G0W0@ωB97X-D3(BJ)//ωB97X-D3(BJ) gives gaseous AlH2Ph (name: dihydrido(phenyl)aluminium) an electron binding energy of occupied level 1, numbered downward from the highest with degenerate levels taken together of 9.3 eV.
DFT (r2SCAN) predicts that an O atom (bonded to 3 In and 1 Zn; 2.99 Å from the defect) at interstitial H (charge -1; as H on metal; nearest metals In at 1.9 Å, In at 1.9 Å, In at 3.2 Å, In at 3.2 Å and In at 3.5 Å) in a-In-Zn-O (cation ratio In:Zn = 5:1) (remark: such values missed their lab check; a learned potential made the glass; usually not the lowest form at this charge; includes a lasting rearrangement of the glass) has an electric quadrupole coupling constant C_Q of the O-17 nucleus of 3.08 MHz and an asymmetry parameter η of the electric field gradient tensor of 0.07.
r2SCAN+rVV10//rev-vdW-DF2 predicts that CF adsorbed on the Ir (100) facet (remark: the same calculation in rev-vdW-DF2 missed its lab check) has an E_f [CH₄(g)/HF(g)/H₂(g) reference] of 0.91 eV.
r2SCAN+rVV10 predicts that tetragonal (P42/nmc) Hf0.75Zr0.25O2 with Gd on 12.5% of the cation sites and compensating vacancies on 3.12% of the O sites (stress-free, one quasi-random Hf21Zr7Gd4O62 cell) (remark: the cell is held, and may deform if free; nearer to cubic than to tetragonal) has a ⟨Z*⟩ of Gd of 4.05 e, a ⟨Z*⟩ of Hf of 5.23 e, a ⟨Z*⟩ of Zr of 5.33 e and a ⟨Z*⟩ of O of -2.64 e.
r2SCAN ΔSCF on HSE06+D3(BJ) geometries gives a Hf atom (bonded to 4 O at 1.94 to 2.01 Å and 1 Se at 3.15 Å; 4.6 Å from the defect's centre; 1.4 Å into the amorphous HfO2 from the interface) at an O vacancy with added H (charge +3; 0.9 Å into the amorphous HfO2 from the interface) in a stack of HfO₂ (amorphous) on WSe₂ (monolayer) (remark: atoms' shifts narrowly missed their lab check; one small model of the interface; includes a wider rearrangement of the stack; an unsure alignment; atoms move off their sites; the passivant doesn't stay bonded at the defect; the frozen core made Hf's shifts 21% too large in test molecules) a Hf 4f core-level shift with respect to the mean binding energy in the interior of a-HfO₂ without the defect of 0.35 eV.
r2SCAN+rVV10 predicts that the reaction O-H* + GeCl4 + H2O → O-GeCl3* + HCl + H2O (first ligand exchange) on hydroxylated α-cristobalite SiO₂(101) (single silanols, 4.9 OH/nm²) (cell area 1.63 nm²) (remark: not checked against measurements) has a coadsorption energy of both molecules in the pre-reaction state, negative when bound of -1.27 eV, a reaction energy from separated reactants to separated products of 0.10 eV, an E(separated products) − E(separated reactants) at the best site found of 0.00 eV, a ΔE_rxn from separated reactants to products still adsorbed on the surface of -0.71 eV and a product desorption energy, both gaseous products of 0.81 eV.
DFT (r2SCAN) gives Be on Ga's site next to Ca on Ga's site in beta-Ga2O3 in C2/m (charge 0, on the Ga site with 4 O at 1.84 to 1.87 Å and the Ga site with 6 O at 1.94 to 2.08 Å) (remark: such values missed their lab check) an O 1s binding energy shift relative to defect-free bulk in the initial-state approximation (single atom 1.3 Å from the defect centre) of 2.01 eV, an O 1s binding energy shift relative to defect-free bulk in the initial-state approximation (single atom 1.8 Å from the defect centre) of -0.23 eV, an O 1s binding energy shift relative to defect-free bulk in the initial-state approximation (single atom 2.4 Å from the defect centre) of 2.38 eV, an O 1s core-electron binding energy shift ΔCEBE referenced to defect-free bulk (initial-state model, mean of 2 atoms at a distance of 2.6 Å from the defect centre) of -0.91 eV, an O 1s binding energy shift relative to defect-free bulk in the initial-state approximation (single atom 2.8 Å from the defect centre) of -0.44 eV and an initial-state O 1s core-level binding-energy shift relative to the perfect crystal (single atom 3.3 Å from the defect center, lower value of the 2 inequivalent sites at that distance) of -0.55 eV.
rev-vdW-DF2 gives the step OH* → H* + O* on HfSi(210) (Si termination, axes b < c < a) (remark: this method missed its lab check) an activation barrier relative to the adsorbed reactant of 1.13 eV.